* MoNTa (010) in Cm, 5.9 Å thin film: HSE06 hybrid DFT (remark: doubtful: it includes the strain energy of another functional's geometry) surface energy per unit area 2.63 J m-2
* Al4NiPtRu2 (110) in P4/mmm, 4.3 Å thin film: HSE06 hybrid DFT (remark: doubtful: it includes the strain energy of another functional's geometry) surface energy per unit area 2.26 J m-2
* Ta2VFe in P4/mmm, (110) surface, 8.7 Å film: PET-OMat-S (machine-learned potential) surface energy per unit area 2.36 J m-2
* AuCa2N (110) in Cmcm, 3.4 Å thin film: r2SCAN meta-GGA surface energy per unit area 0.88 J m-2
* Ag3CaGa3 (010) in P2_1/m, 8.7 Å thin film: r2SCAN meta-GGA (remark: doubtful: it includes the strain energy of another functional's geometry) surface energy per unit area 0.79 J m-2
* CSiTi3 (001) in Pnma, 17.6 Å thin film: r2SCAN meta-GGA surface energy per unit area 2.49 J m-2
* HfIrMoZr (110) in F-43m, 4.6 Å thin film: HSE06 hybrid DFT (remark: doubtful: it includes the strain energy of another functional's geometry) surface energy per unit area 2.38 J m-2
* In3Se4 (110) in C2/m, 3.8 Å thin film: SCAN+rVV10 (remark: doubtful: it includes the strain energy of another functional's geometry) surface energy per unit area 0.33 J m-2